Calculated properties

one-shot HSE06 on r2SCAN+rVV10 orbitals and geometries run on polar o-phase (Pca21) ZrO₂ (011) film with 8 layers of metal ions and vacuum on both sides, polar axis ∥ c, double-sided H₂O adsorption at 4 per 38 Å² per face (remark: this method missed its lab check; some molecules are loosely bound and turn easily; sensitive to the arrangement of H; the k-mesh can miss a band edge) finished: IE from the bulk valence band edge (P⁺ face) = 6.60 eV, ionisation energy from the bulk band edge (polarisation's negative face) = 7.47 eV
r2SCAN+rVV10 run on polar o-phase (Pca21) HfO₂ (111) film with 5 layers of metal ions and vacuum on both sides, c as polar axis, N and F replacing O on the (+) and (−) surfaces respectively, 1 each per 45 Å² cell (remark: the same calculation in HSE06 missed its lab check; the k-mesh can miss a band edge) finished: IE from the bulk valence band edge (P⁺ face) = 6.89 eV, ionisation energy from the bulk band edge (polarisation's negative face) = 7.27 eV
one-shot HSE06 on r2SCAN+rVV10 orbitals and geometries run on a free-standing (201) film of 5 cation layers cut from antipolar orthorhombic (Pbca) Hf0.5Zr0.5O2, indexed on a 10.0 × 5.2 × 5.1 Å cell, Hf and Zr in alternate planes, bare (remark: not checked against measurements; it may have no barrier to the lower form; only metastable; the k-mesh can miss a band edge) finished: ionization potential (IP) at the face with the higher vacuum level = 7.05 eV, ionisation potential referenced to the lower of the two faces' vacuum levels = 6.72 eV, electron affinity χ on the side with the higher vacuum level = 2.23 eV, χ (surface with lower E_vac) = 1.89 eV, calculated bandgap energy (counting any surface states) = 4.83 eV
HSE06 on r2SCAN+rVV10 geometries run on anatase TiO₂ (112) (bulk I41/amd, free-standing slab, 6 cation layers), 1 HF adsorbed on each surface per 29 Å² cell (remark: not checked against measurements; sensitive to the arrangement of H; the k-mesh can miss a band edge) finished: ionization energy averaged over both surfaces = 9.05 eV, EA (average of both surfaces) = 5.16 eV, calculated bandgap energy (counting any surface states) = 3.89 eV
one-shot HSE06 on r2SCAN+rVV10 orbitals and geometries run on polar o-phase (Pca21) Hf₀.₅Zr₀.₅O₂ (100) film with 6 layers of metal ions and vacuum on both sides, polar axis c, Hf and Zr in alternate planes, 1×2 cell, bare, doped with 1 La for Hf and 1 interstitial H per 51 Å² cell, dopants in the outermost cation layer at the face with the lower vacuum level before doping (remark: not checked against measurements; the doped film is only metastable; the k-mesh can miss a band edge) finished: ionisation energy (face with the higher vacuum level before doping) = 8.36 eV, ionisation energy (face with the lower vacuum level before doping) = 7.16 eV, electron affinity (face with the higher vacuum level before doping) = 2.99 eV, electron affinity (face with the lower vacuum level before doping) = 1.79 eV, calculated bandgap energy (counting any surface states) = 5.38 eV
one-shot HSE06 on r2SCAN+rVV10 orbitals and geometries run on free-standing α-Al₂O₃ in the corundum structure (R3̄c, (0001) slab, thickness = 8 cation layers), indexed with a = 4.8 Å, b = 4.8 Å, c = 13.0 Å, 1 × (O → 2 F) per 20 Å² surface cell on each side (remark: not checked against measurements; the k-mesh can miss a band edge) finished: ionization energy averaged over both surfaces = 11.23 eV, EA (average of both surfaces) = 3.46 eV, calculated bandgap energy (counting any surface states) = 7.77 eV
r2SCAN+rVV10 run on isolated slab of 6 cation layers cleaved from bulk rutile SnO₂ (P42/mnm) along the (100) plane, 2×1 cell, with 1 × (O replaced by 2 Cl) on each face per 30 Å² cell (remark: not checked against measurements; the k-mesh can miss a band edge) finished: ionization energy averaged over both surfaces = 7.90 eV, EA (average of both surfaces) = 6.55 eV, calculated bandgap energy (counting any surface states) = 1.35 eV